Calculated properties

* Zr3N2 in C2/m, Hf substituting for Zr (site 1 of 2), 1 in 21: DFT (LDA) density of states within about 0.4 eV of the Fermi level 0.444 states/eV per atom
* TaWMoP3 in P-6m2, Ag substituting for Mo, 1 in 6: optB88-vdW density of states within about 0.4 eV of the Fermi level 0.418 states/eV per atom